* SrNd3Ti4O12 [Pm]: r²SCAN energy of formation -3.47 eV/atom